At the HSE06 level, the complex formed by nitrogen replacing oxygen and the lithium interstitial in alpha-quartz silica (space group P3221, trigonal) (charge -1, spin 1/2, about C1 symmetry, nucleus: Li with 3 O at 1.85 to 2.10 Å, 1 N at 1.89 Å and 1 Si at 2.51 Å, part of the defect, 2.7 Å from the atom with the most spin) (remark: this charge is never the stable one) shows a smallest-magnitude principal value of the ⁷Li hyperfine tensor of 0.70 MHz, an intermediate-magnitude principal value of the ⁷Li hyperfine tensor of 1.23 MHz and a ⁷Li A-tensor eigenvalue with the largest absolute value of 3.46 MHz.